[PBEsol (partly with r2SCAN force constants) + T-matrix and Boltzmann transport] 3C-SiC, point defect Sb_C, charge state +1, free-carrier scattering neglected (remark: the same calculation in r2SCAN missed its lab check on dopants that give free carriers; the defect's scattering is probably a little low; may not be converged in the phonon mesh): critical defect concentration for a 10% drop in κL at 300 K = 1.5e+18 per cm³, critical defect concentration for a 50% drop in κL at 300 K = 3.9e+19 per cm³